Calculated properties

Calculations on tetragonal FeNi2InC (P4/mmm, #123) with r²SCAN (remark: not the ground state) yield an a of 3.854 Å and a lattice parameter c of 3.892 Å.
Calculations on AuCu4 (Immm) with r²SCAN yield an a of 2.674 Å, a b-axis lattice constant of 3.539 Å and a lattice parameter c of 13.48 Å.